First-principles data

PET-OMat-S (machine-learned potential) predicts that AgAlSeS (space group I212121, no. 24) (remark: doubtful: the cell is unstable against strain in DFT) has a bulk modulus B0 of 57 GPa. DFT (PBEsol) predicts that Co5Pt6Cu intermetallic (space group Cmmm, no. 65) has a bulk modulus B0 of 243 GPa. PET-OMat-S (machine-learned potential) predicts that ordered In0.125Ga0.875 (space group I4/mmm, no. 139) (remark: doubtful: it relaxed to a cell whose proportions differ from the given one's by over 8%) has a bulk modulus B0 of 46 GPa. PET-OMat-S (machine-learned potential) gives Hf6Ga2N (space group Fm-3m) a bulk modulus B0 of 132 GPa. PET-OMat-S (machine-learned potential) gives ordered Rb0.5K0.5N3 (space group I422, no. 97) a bulk modulus B0 of 18 GPa. PET-OMAD-S (machine-learned potential) predicts that Rb2PdSSe (space group Imm2, no. 44) has a bulk modulus B0 of 31 GPa. PET-OMat-S (machine-learned potential) gives Nb10FeCo intermetallic (space group I4/mmm, no. 139) a bulk modulus B0 of 180 GPa. DFT (PBEsol) predicts that ZnCd5Se3Te2S (space group Pm, no. 6) has a bulk modulus B0 of 51 GPa.